Relaxed structures from a DFT study of Sb at the Σ7 (321)[-111] symmetric tilt grain boundary in bcc Mo

They can include metastable forms and reference structures, such as a clean host or a free molecule. Learned potentials proposed many of the starting structures, and made any amorphous part.

A periodic cell (Mo149Sb), relaxed in r2SCAN with the first 20 atoms held:
150
Lattice="7.2764 6.8065 0 -6.3669 6.8065 0 0 0 25.7458" pbc="T T T"
Mo -0.894 1.156 0.536
Mo -4.533 7.961 0.536
Mo -1.804 7.962 0.536
Mo 0.925 7.962 0.536
Mo 3.654 7.962 0.536
Mo -1.869 3.673 0.943
Mo 0.859 3.672 0.943
Mo 3.588 3.673 0.943
Mo -0.05 10.479 0.943
Mo 2.678 10.479 0.943
Mo 0.036 1.312 23.963
Mo -3.602 8.119 23.963
Mo -0.873 8.119 23.963
Mo 1.855 8.119 23.963
Mo 4.584 8.119 23.963
Mo -2.767 5.698 24.999
Mo -0.039 5.698 24.999
Mo 2.69 5.698 24.999
Mo 5.419 5.698 24.999
Mo 1.78 12.504 24.999
Mo -5.469 5.995 2.038
Mo -2.741 5.996 2.038
Mo -0.012 5.995 2.039
Mo 2.717 5.996 2.039
Mo 5.446 5.996 2.039
Mo -0.015 1.683 2.894
Mo -3.653 8.488 2.893
Mo -0.925 8.489 2.892
Mo 1.804 8.489 2.892
Mo 4.533 8.489 2.894
Mo -3.644 4.068 3.631
Mo -0.916 4.069 3.63
Mo 1.814 4.067 3.63
Mo -1.824 10.874 3.629
Mo 0.905 10.874 3.63
Mo -4.571 6.5 4.532
Mo -1.843 6.5 4.531
Mo 0.886 6.502 4.529
Mo 3.614 6.502 4.529
Mo 6.344 6.5 4.53
Mo -1.841 2.136 5.365
Mo 0.888 2.135 5.362
Mo -2.751 8.94 5.364
Mo -0.02 8.941 5.362
Mo 2.708 8.942 5.364
Mo -0.011 4.55 6.184
Mo -2.739 4.551 6.184
Mo 2.718 4.553 6.181
Mo -0.919 11.36 6.179
Mo 1.809 11.359 6.182
Mo -0.013 0.19 7.043
Mo -3.653 6.994 7.041
Mo -0.924 6.991 7.036
Mo 1.806 6.994 7.035
Mo 4.535 6.995 7.039
Mo -0.922 2.612 7.906
Mo 1.81 2.615 7.913
Mo -1.826 9.42 7.894
Mo 0.898 9.419 7.899
Mo 3.625 9.419 7.906
Mo -4.553 5.021 8.692
Mo -1.826 5.021 8.693
Mo 0.899 5.029 8.69
Mo 3.629 5.03 8.68
Mo -0.001 11.837 8.688
Mo -2.723 7.479 9.543
Mo 0.007 7.48 9.542
Mo -5.462 7.484 9.562
Mo 2.723 7.492 9.553
Mo 5.446 7.482 9.559
Mo -2.725 3.063 10.52
Mo 0 3.054 10.5
Mo 2.737 3.064 10.459
Mo -0.893 9.872 10.463
Mo 1.827 9.867 10.502
Mo -3.675 5.461 11.094
Mo -0.943 5.463 11.103
Mo 1.781 5.474 11.081
Mo 4.515 5.482 11.07
Mo 0.877 12.279 11.094
Mo -1.774 7.864 12.035
Mo -0.891 1.088 12.119
Mo -4.536 7.889 12.086
Mo 0.945 7.921 12.115
Mo 3.664 7.906 12.122
Mo -2.765 5.683 13.421
Mo -0.022 5.71 13.427
Mo 2.684 5.725 13.426
Mo 5.424 5.652 13.42
Mo 1.784 12.501 13.42
Sb -2.744 9.949 13.62
Mo -1.785 3.163 13.804
Mo 0.815 3.182 13.807
Mo 0.127 9.939 13.831
Mo 2.747 9.969 13.798
Mo 0.922 7.641 14.936
Mo 3.638 7.645 14.922
Mo 6.35 7.625 14.909
Mo -4.557 7.66 14.91
Mo -1.806 7.614 14.96
Mo -3.635 5.137 15.77
Mo -0.915 5.146 15.779
Mo 4.551 5.142 15.803
Mo 1.813 5.157 15.819
Mo 0.925 11.948 15.777
Mo -0.012 2.75 16.518
Mo 2.72 2.757 16.542
Mo 1.824 9.557 16.531
Mo 4.546 9.56 16.512
Mo -0.906 9.562 16.552
Mo -5.445 7.124 17.405
Mo -2.712 7.12 17.421
Mo 0.02 7.115 17.433
Mo 2.744 7.127 17.429
Mo 5.47 7.112 17.416
Mo -1.81 4.675 18.254
Mo 0.916 4.682 18.26
Mo 3.653 4.68 18.269
Mo 0.021 11.485 18.259
Mo 2.743 11.482 18.255
Mo -0.904 2.257 19.071
Mo 1.826 2.257 19.067
Mo -1.813 9.064 19.08
Mo 0.914 9.063 19.074
Mo 3.647 9.06 19.073
Mo -3.632 6.62 19.924
Mo -0.902 6.617 19.935
Mo 1.828 6.618 19.937
Mo 4.559 6.617 19.931
Mo 0.919 13.427 19.927
Mo -2.719 4.187 20.798
Mo 0.01 4.182 20.797
Mo 2.739 4.185 20.8
Mo -0.896 10.992 20.801
Mo 1.832 10.992 20.797
Mo 0.911 1.774 21.581
Mo -2.728 8.581 21.577
Mo 0.003 8.581 21.579
Mo 2.733 8.581 21.579
Mo 5.461 8.581 21.577
Mo -4.549 6.108 22.438
Mo -1.821 6.108 22.438
Mo 0.908 6.108 22.442
Mo 3.637 6.107 22.442
Mo 6.367 6.106 22.44
Mo -0.919 3.728 23.408
Mo 1.81 3.728 23.409
Mo -1.828 10.535 23.411
Mo 0.902 10.535 23.411
Mo 3.629 10.535 23.411

A periodic cell (Mo149Sb), relaxed in r2SCAN with the first 20 atoms held:
150
Lattice="7.2764 6.8065 0 -6.3669 6.8065 0 0 0 25.7458" pbc="T T T"
Mo -0.894 1.156 0.536
Mo -4.533 7.961 0.536
Mo -1.804 7.962 0.536
Mo 0.925 7.962 0.536
Mo 3.654 7.962 0.536
Mo -1.869 3.673 0.943
Mo 0.859 3.672 0.943
Mo 3.588 3.673 0.943
Mo -0.05 10.479 0.943
Mo 2.678 10.479 0.943
Mo 0.036 1.312 23.963
Mo -3.602 8.119 23.963
Mo -0.873 8.119 23.963
Mo 1.855 8.119 23.963
Mo 4.584 8.119 23.963
Mo -2.767 5.698 24.999
Mo -0.039 5.698 24.999
Mo 2.69 5.698 24.999
Mo 5.419 5.698 24.999
Mo 1.78 12.504 24.999
Mo -5.468 6.002 2.039
Mo -2.736 6 2.035
Mo -0.011 6 2.039
Mo 2.718 6.001 2.038
Mo 5.446 6.003 2.04
Mo -0.014 1.692 2.89
Mo -3.652 8.496 2.894
Mo -0.925 8.495 2.892
Mo 1.805 8.495 2.891
Mo 4.534 8.498 2.892
Mo -3.641 4.077 3.629
Mo -0.911 4.075 3.632
Mo 1.816 4.076 3.63
Mo -1.822 10.881 3.63
Mo 0.906 10.881 3.627
Mo -4.567 6.512 4.524
Mo -1.839 6.511 4.533
Mo 0.891 6.511 4.53
Mo 3.617 6.512 4.531
Mo 6.348 6.513 4.528
Mo -1.835 2.15 5.362
Mo 0.895 2.144 5.371
Mo -2.747 8.953 5.369
Mo -0.016 8.953 5.363
Mo 2.714 8.953 5.361
Mo -2.734 4.569 6.184
Mo -0.002 4.566 6.187
Mo 2.723 4.568 6.181
Mo -0.914 11.374 6.178
Mo 1.816 11.375 6.181
Mo -0.005 0.209 7.037
Mo -3.643 7.007 7.041
Mo -0.912 7.006 7.039
Mo 1.807 7.009 7.046
Mo 4.542 7.01 7.037
Mo -0.916 2.633 7.911
Mo 1.809 2.638 7.918
Mo -1.829 9.438 7.897
Mo 0.914 9.436 7.886
Mo 3.632 9.435 7.9
Mo -4.55 5.039 8.686
Mo -1.817 5.037 8.685
Mo 0.921 5.034 8.698
Mo 3.64 5.053 8.684
Mo 0.005 11.856 8.675
Mo -2.744 7.496 9.526
Mo 2.743 7.508 9.543
Mo -5.462 7.504 9.554
Mo 0.006 7.506 9.554
Mo 5.461 7.514 9.559
Mo -0.844 9.944 10.394
Mo -2.711 3.079 10.52
Mo 0.005 3.098 10.512
Mo 2.733 3.079 10.533
Mo 1.869 9.908 10.496
Mo -3.68 5.498 11.085
Mo -0.939 5.485 11.072
Mo 1.8 5.496 11.088
Mo 4.517 5.504 11.086
Mo 0.873 12.297 11.082
Mo -0.849 1.121 12.123
Mo -4.595 7.91 12.124
Mo 3.697 7.931 12.128
Mo 1.088 7.956 12.123
Sb -1.728 8.047 12.167
Mo -2.764 5.648 13.422
Mo -0.024 5.675 13.414
Mo 2.703 5.656 13.418
Mo 5.442 5.666 13.409
Mo 1.797 12.466 13.41
Mo -1.802 3.162 13.818
Mo 0.901 3.178 13.832
Mo -2.778 10.015 13.948
Mo 0.044 9.951 13.879
Mo 2.753 9.963 13.855
Mo -4.574 7.606 14.943
Mo 0.908 7.619 14.929
Mo 3.635 7.624 14.927
Mo 6.349 7.619 14.912
Mo -1.834 7.611 14.96
Mo -3.636 5.119 15.775
Mo -0.905 5.123 15.78
Mo 1.811 5.134 15.787
Mo 4.547 5.13 15.784
Mo 0.907 11.919 15.775
Mo -0.019 2.739 16.515
Mo 2.708 2.745 16.513
Mo -0.916 9.541 16.543
Mo 1.812 9.542 16.53
Mo 4.537 9.543 16.523
Mo -5.454 7.106 17.419
Mo -2.726 7.104 17.419
Mo 0.004 7.105 17.425
Mo 2.732 7.105 17.422
Mo 5.466 7.105 17.419
Mo -1.814 4.663 18.258
Mo 0.914 4.661 18.261
Mo 3.643 4.665 18.259
Mo 0.006 11.468 18.256
Mo 2.734 11.47 18.26
Mo -0.912 2.241 19.073
Mo 1.813 2.24 19.075
Mo 0.909 9.049 19.079
Mo 3.638 9.048 19.075
Mo -1.825 9.05 19.075
Mo -3.638 6.604 19.936
Mo -0.909 6.605 19.931
Mo 1.822 6.606 19.933
Mo 4.551 6.605 19.931
Mo 0.911 13.411 19.933
Mo -2.722 4.176 20.8
Mo 0.005 4.178 20.801
Mo 2.734 4.177 20.801
Mo -0.904 10.981 20.802
Mo 1.825 10.981 20.798
Mo 0.908 1.766 21.576
Mo -2.73 8.572 21.579
Mo -0.001 8.573 21.579
Mo 2.729 8.571 21.578
Mo 5.457 8.573 21.578
Mo -4.551 6.102 22.44
Mo -1.822 6.102 22.441
Mo 0.905 6.102 22.442
Mo 3.635 6.102 22.441
Mo 6.363 6.102 22.44
Mo -0.92 3.725 23.411
Mo 1.809 3.727 23.411
Mo -1.829 10.533 23.411
Mo 0.901 10.533 23.412
Mo 3.628 10.533 23.41

A periodic cell (Mo149Sb), relaxed in r2SCAN with the first 20 atoms held:
150
Lattice="7.2764 6.8065 0 -6.3669 6.8065 0 0 0 25.7458" pbc="T T T"
Mo -0.894 1.156 0.536
Mo -4.533 7.961 0.536
Mo -1.804 7.962 0.536
Mo 0.925 7.962 0.536
Mo 3.654 7.962 0.536
Mo -1.869 3.673 0.943
Mo 0.859 3.672 0.943
Mo 3.588 3.673 0.943
Mo -0.05 10.479 0.943
Mo 2.678 10.479 0.943
Mo 0.036 1.312 23.963
Mo -3.602 8.119 23.963
Mo -0.873 8.119 23.963
Mo 1.855 8.119 23.963
Mo 4.584 8.119 23.963
Mo -2.767 5.698 24.999
Mo -0.039 5.698 24.999
Mo 2.69 5.698 24.999
Mo 5.419 5.698 24.999
Mo 1.78 12.504 24.999
Mo -5.474 6.008 2.04
Mo -2.745 6.008 2.042
Mo -0.014 6.007 2.037
Mo 2.714 6.009 2.04
Mo 5.443 6.008 2.039
Mo -0.02 1.704 2.888
Mo -3.659 8.511 2.894
Mo -0.929 8.51 2.891
Mo 1.8 8.512 2.891
Mo 4.53 8.512 2.891
Mo -3.648 4.094 3.631
Mo -0.919 4.089 3.633
Mo 1.811 4.092 3.632
Mo -1.825 10.899 3.629
Mo 0.902 10.898 3.632
Mo -4.576 6.536 4.536
Mo -1.847 6.533 4.528
Mo 0.88 6.534 4.526
Mo 3.613 6.534 4.528
Mo 6.341 6.536 4.534
Mo -1.84 2.175 5.367
Mo 0.888 2.173 5.373
Mo -2.752 8.979 5.361
Mo -0.03 8.981 5.37
Mo 2.709 8.977 5.366
Mo -2.746 4.594 6.187
Mo -0.02 4.6 6.181
Mo 2.713 4.596 6.167
Mo -0.92 11.401 6.177
Mo 1.806 11.399 6.183
Mo -0.021 0.234 7.048
Mo -3.657 7.036 7.038
Mo -0.925 7.036 7.036
Mo 4.529 7.033 7.042
Mo 1.802 7.05 7.027
Mo -0.931 2.657 7.908
Mo 1.791 2.665 7.891
Mo -1.842 9.472 7.896
Mo 0.898 9.469 7.897
Mo 3.623 9.47 7.918
Mo 3.624 5.101 8.647
Mo -4.562 5.066 8.693
Mo -1.838 5.07 8.685
Mo 0.888 5.085 8.651
Mo 0.001 11.891 8.681
Mo -2.727 7.507 9.536
Mo -0.005 7.545 9.538
Mo 5.448 7.541 9.569
Mo -5.459 7.557 9.568
Mo 2.72 7.557 9.557
Mo -2.714 3.11 10.541
Mo -0.036 3.133 10.547
Mo -0.8 9.899 10.503
Mo 1.829 9.916 10.542
Sb 2.79 3.118 10.736
Mo -3.69 5.516 11.076
Mo -0.956 5.549 11.075
Mo 4.487 5.502 11.067
Mo 1.748 5.61 11.056
Mo 0.851 12.336 11.077
Mo -0.906 1.095 12.133
Mo -1.803 7.911 12.126
Mo 0.939 7.926 12.143
Mo 3.67 7.924 12.131
Mo -4.577 7.837 12.216
Mo -2.743 5.599 13.402
Mo -0.02 5.608 13.398
Mo 2.705 5.615 13.416
Mo 5.428 5.612 13.401
Mo 1.798 12.399 13.401
Mo 2.768 9.902 13.843
Mo -1.791 3.103 13.862
Mo 0.92 3.099 13.915
Mo -2.695 9.903 13.922
Mo 0.028 9.912 13.866
Mo -4.539 7.56 14.945
Mo -1.811 7.571 14.923
Mo 0.916 7.581 14.924
Mo 3.64 7.572 14.919
Mo 6.369 7.56 14.919
Mo -3.629 5.087 15.775
Mo -0.901 5.097 15.775
Mo 1.826 5.093 15.781
Mo 4.556 5.093 15.777
Mo 0.916 11.89 15.778
Mo 0.003 2.7 16.516
Mo 2.735 2.699 16.535
Mo -0.905 9.506 16.532
Mo 1.82 9.507 16.525
Mo 4.551 9.507 16.52
Mo -5.438 7.072 17.422
Mo -2.708 7.072 17.426
Mo 0.018 7.073 17.423
Mo 2.747 7.074 17.419
Mo 5.476 7.075 17.416
Mo -1.801 4.632 18.258
Mo 0.925 4.633 18.258
Mo 3.655 4.636 18.258
Mo 0.017 11.44 18.257
Mo 2.746 11.439 18.256
Mo -0.903 2.216 19.074
Mo 1.826 2.218 19.074
Mo -1.81 9.025 19.076
Mo 0.919 9.024 19.074
Mo 3.646 9.023 19.072
Mo -3.626 6.583 19.931
Mo -0.897 6.584 19.931
Mo 1.83 6.584 19.931
Mo 4.559 6.584 19.931
Mo 0.92 13.39 19.93
Mo -2.715 4.16 20.799
Mo 0.013 4.16 20.801
Mo 2.741 4.159 20.801
Mo -0.896 10.966 20.799
Mo 1.833 10.966 20.799
Mo 0.915 1.75 21.578
Mo -2.723 8.557 21.578
Mo 0.006 8.557 21.578
Mo 2.735 8.558 21.577
Mo 5.463 8.558 21.575
Mo -4.548 6.092 22.442
Mo -1.819 6.092 22.442
Mo 0.909 6.093 22.443
Mo 3.638 6.093 22.442
Mo 6.367 6.092 22.441
Mo -0.916 3.72 23.412
Mo 1.813 3.721 23.412
Mo -1.826 10.527 23.412
Mo 0.903 10.527 23.413
Mo 3.631 10.527 23.413

A periodic cell (Mo149Sb), relaxed in r2SCAN with the first 20 atoms held:
150
Lattice="7.2764 6.8065 0 -6.3669 6.8065 0 0 0 25.7458" pbc="T T T"
Mo -0.894 1.156 0.536
Mo -4.533 7.961 0.536
Mo -1.804 7.962 0.536
Mo 0.925 7.962 0.536
Mo 3.654 7.962 0.536
Mo -1.869 3.673 0.943
Mo 0.859 3.672 0.943
Mo 3.588 3.673 0.943
Mo -0.05 10.479 0.943
Mo 2.678 10.479 0.943
Mo 0.036 1.312 23.963
Mo -3.602 8.119 23.963
Mo -0.873 8.119 23.963
Mo 1.855 8.119 23.963
Mo 4.584 8.119 23.963
Mo -2.767 5.698 24.999
Mo -0.039 5.698 24.999
Mo 2.69 5.698 24.999
Mo 5.419 5.698 24.999
Mo 1.78 12.504 24.999
Mo -5.477 6.003 2.04
Mo -2.749 6.002 2.04
Mo -0.021 6.005 2.04
Mo 2.709 6.004 2.04
Mo 5.438 6.003 2.041
Mo -0.025 1.693 2.894
Mo -3.663 8.501 2.892
Mo -0.936 8.502 2.893
Mo 1.794 8.502 2.892
Mo 4.522 8.501 2.893
Mo -3.656 4.081 3.631
Mo -0.926 4.08 3.631
Mo 1.804 4.081 3.627
Mo -1.836 10.888 3.631
Mo 0.892 10.887 3.631
Mo -4.587 6.515 4.531
Mo -1.858 6.519 4.53
Mo 0.871 6.518 4.529
Mo 3.601 6.518 4.531
Mo 6.329 6.517 4.531
Mo -1.857 2.152 5.367
Mo 0.871 2.152 5.364
Mo -2.768 8.961 5.366
Mo -0.036 8.962 5.364
Mo 2.692 8.962 5.366
Mo -2.76 4.573 6.181
Mo -0.03 4.572 6.174
Mo 2.702 4.573 6.181
Mo -0.938 11.38 6.182
Mo 1.788 11.381 6.187
Mo -0.035 0.211 7.044
Mo -3.674 7.017 7.038
Mo -0.945 7.019 7.035
Mo 1.787 7.022 7.037
Mo 4.515 7.015 7.039
Mo -0.95 2.637 7.91
Mo 1.78 2.64 7.907
Mo -1.852 9.448 7.904
Mo 0.869 9.449 7.91
Mo 3.601 9.444 7.914
Mo -4.573 5.046 8.688
Mo 0.866 5.048 8.651
Mo -1.847 5.053 8.68
Mo 3.609 5.051 8.684
Mo -0.037 11.856 8.704
Mo -2.756 7.52 9.542
Mo -0.029 7.527 9.547
Mo 2.694 7.523 9.542
Mo -5.488 7.515 9.551
Mo 5.427 7.511 9.56
Mo -2.745 3.089 10.535
Mo -0.022 3.088 10.527
Mo 2.709 3.077 10.48
Mo -0.929 9.895 10.534
Mo 1.797 9.9 10.533
Mo 1.702 5.52 11.01
Mo -3.69 5.508 11.076
Mo -0.978 5.509 11.062
Mo 4.467 5.505 11.082
Mo 0.858 12.316 11.075
Mo -0.885 1.125 12.119
Mo -4.542 7.915 12.105
Mo -1.813 7.927 12.122
Mo 0.91 7.938 12.12
Mo 3.669 7.951 12.117
Mo -0.063 5.646 13.393
Sb 2.746 5.579 13.406
Mo -2.746 5.654 13.402
Mo 5.515 5.656 13.4
Mo 1.815 12.448 13.397
Mo -1.758 3.127 13.816
Mo 0.956 3.139 13.841
Mo -2.605 9.822 13.822
Mo 0.084 9.937 13.841
Mo 2.799 9.949 13.833
Mo -4.524 7.611 14.916
Mo -1.782 7.6 14.927
Mo 0.943 7.596 14.902
Mo 3.707 7.647 14.938
Mo 6.415 7.62 14.92
Mo -3.612 5.117 15.77
Mo -0.897 5.108 15.786
Mo 4.572 5.117 15.759
Mo 0.943 11.918 15.776
Mo 1.806 5.11 15.851
Mo 0.012 2.728 16.519
Mo 2.748 2.719 16.536
Mo -0.879 9.522 16.517
Mo 1.837 9.533 16.523
Mo 4.564 9.533 16.529
Mo -5.426 7.094 17.418
Mo -2.7 7.098 17.422
Mo 0.033 7.102 17.417
Mo 2.765 7.096 17.43
Mo 5.495 7.096 17.422
Mo 0.023 11.462 18.241
Mo -1.79 4.66 18.259
Mo 0.933 4.652 18.277
Mo 3.672 4.652 18.256
Mo 2.757 11.458 18.253
Mo -0.893 2.236 19.071
Mo 1.836 2.237 19.073
Mo -1.797 9.044 19.072
Mo 0.928 9.041 19.072
Mo 3.658 9.043 19.071
Mo -3.619 6.602 19.931
Mo -0.891 6.599 19.929
Mo 1.841 6.601 19.931
Mo 4.571 6.597 19.929
Mo 0.93 13.405 19.929
Mo -2.712 4.172 20.8
Mo 0.018 4.171 20.808
Mo 2.751 4.17 20.797
Mo -0.888 10.976 20.797
Mo 1.838 10.979 20.796
Mo 0.919 1.761 21.579
Mo -2.719 8.568 21.576
Mo 0.011 8.569 21.578
Mo 2.739 8.568 21.577
Mo 5.468 8.566 21.577
Mo -4.544 6.099 22.441
Mo -1.817 6.1 22.443
Mo 0.913 6.1 22.441
Mo 3.641 6.098 22.441
Mo 6.37 6.1 22.441
Mo -0.912 3.724 23.409
Mo 1.817 3.724 23.416
Mo -1.823 10.53 23.412
Mo 0.904 10.531 23.411
Mo 3.632 10.53 23.41

A periodic cell (Mo149Sb), relaxed in r2SCAN with the first 20 atoms held:
150
Lattice="7.2764 6.8065 0 -6.3669 6.8065 0 0 0 25.7458" pbc="T T T"
Mo -0.894 1.156 0.536
Mo -4.533 7.961 0.536
Mo -1.804 7.962 0.536
Mo 0.925 7.962 0.536
Mo 3.654 7.962 0.536
Mo -1.869 3.673 0.943
Mo 0.859 3.672 0.943
Mo 3.588 3.673 0.943
Mo -0.05 10.479 0.943
Mo 2.678 10.479 0.943
Mo 0.036 1.312 23.963
Mo -3.602 8.119 23.963
Mo -0.873 8.119 23.963
Mo 1.855 8.119 23.963
Mo 4.584 8.119 23.963
Mo -2.767 5.698 24.999
Mo -0.039 5.698 24.999
Mo 2.69 5.698 24.999
Mo 5.419 5.698 24.999
Mo 1.78 12.504 24.999
Mo -5.478 6.004 2.041
Mo -2.75 6.004 2.042
Mo -0.022 6.006 2.035
Mo 2.709 6.007 2.04
Mo 5.436 6.004 2.042
Mo -0.026 1.694 2.892
Mo -3.665 8.5 2.893
Mo -0.936 8.504 2.893
Mo 1.794 8.505 2.893
Mo 4.523 8.505 2.893
Mo -3.655 4.086 3.634
Mo -0.927 4.084 3.628
Mo 1.799 4.083 3.616
Mo -1.835 10.89 3.632
Mo 0.895 10.89 3.633
Mo -4.585 6.518 4.533
Mo -1.857 6.522 4.529
Mo 0.872 6.521 4.532
Mo 3.602 6.522 4.529
Mo 6.333 6.519 4.532
Mo -1.854 2.159 5.37
Mo 0.871 2.157 5.371
Mo -2.767 8.966 5.366
Mo -0.035 8.968 5.367
Mo 2.694 8.966 5.367
Mo -2.757 4.576 6.187
Mo -0.026 4.582 6.177
Mo 2.7 4.577 6.163
Mo -0.932 11.382 6.181
Mo 1.783 11.386 6.199
Mo -0.025 0.214 7.04
Mo -3.672 7.021 7.044
Mo -0.944 7.026 7.04
Mo 1.783 7.035 7.034
Mo 4.519 7.027 7.029
Mo -0.948 2.641 7.909
Mo 1.783 2.646 7.913
Mo -1.851 9.447 7.898
Mo 0.892 9.441 7.911
Mo 3.604 9.456 7.914
Mo 3.571 5.047 8.598
Mo 0.865 5.045 8.664
Mo -4.569 5.056 8.694
Mo -1.847 5.058 8.694
Mo -0.022 11.873 8.706
Mo -0.026 7.532 9.547
Mo 5.463 7.568 9.538
Mo -5.466 7.543 9.565
Mo -2.757 7.529 9.553
Mo 2.719 7.523 9.566
Mo -2.733 3.117 10.541
Mo -0.005 3.104 10.531
Mo 2.713 3.104 10.547
Mo -0.872 9.828 10.504
Mo 1.819 9.904 10.537
Mo -3.694 5.52 11.08
Mo -0.973 5.527 11.081
Mo 1.674 5.531 11.061
Sb 4.419 5.481 11.083
Mo 0.876 12.323 11.096
Mo -0.854 1.147 12.131
Mo -4.511 7.939 12.137
Mo -1.795 7.926 12.131
Mo 0.937 7.943 12.145
Mo 3.681 7.985 12.163
Mo -2.738 5.645 13.404
Mo -0.009 5.648 13.411
Mo 2.72 5.622 13.393
Mo 1.82 12.459 13.414
Mo 5.503 5.637 13.46
Mo -1.764 3.129 13.835
Mo 0.947 3.118 13.829
Mo 0.064 9.919 13.844
Mo 2.793 9.938 13.827
Mo -2.687 9.921 13.895
Mo -4.531 7.592 14.929
Mo -1.792 7.598 14.928
Mo 0.945 7.591 14.924
Mo 3.656 7.596 14.924
Mo 6.381 7.599 14.923
Mo -3.612 5.109 15.777
Mo -0.884 5.108 15.774
Mo 1.846 5.115 15.766
Mo 4.577 5.108 15.775
Mo 0.939 11.915 15.787
Mo 0.015 2.724 16.523
Mo 2.745 2.723 16.518
Mo -0.888 9.525 16.529
Mo 1.833 9.528 16.523
Mo 4.559 9.528 16.518
Mo -5.427 7.094 17.418
Mo -2.698 7.091 17.42
Mo 0.033 7.089 17.42
Mo 2.763 7.087 17.417
Mo 5.488 7.091 17.42
Mo 0.936 4.648 18.253
Mo 3.664 4.65 18.256
Mo -1.791 4.651 18.253
Mo 0.029 11.458 18.258
Mo 2.758 11.457 18.257
Mo -0.892 2.233 19.071
Mo 1.837 2.232 19.072
Mo -1.802 9.039 19.071
Mo 0.931 9.039 19.072
Mo 3.656 9.04 19.072
Mo -3.618 6.596 19.928
Mo -0.889 6.597 19.927
Mo 1.839 6.598 19.929
Mo 4.568 6.597 19.931
Mo 0.93 13.404 19.931
Mo -2.708 4.17 20.798
Mo 0.021 4.169 20.796
Mo 2.75 4.169 20.794
Mo -0.889 10.975 20.797
Mo 1.84 10.976 20.799
Mo 0.921 1.76 21.576
Mo -2.717 8.567 21.577
Mo 0.011 8.567 21.577
Mo 2.739 8.567 21.577
Mo 5.468 8.567 21.576
Mo -4.542 6.099 22.441
Mo -1.814 6.099 22.441
Mo 0.915 6.098 22.439
Mo 3.643 6.098 22.44
Mo 6.372 6.098 22.441
Mo -0.913 3.723 23.411
Mo 1.814 3.725 23.411
Mo -1.824 10.531 23.408
Mo 0.906 10.53 23.411
Mo 3.635 10.53 23.411
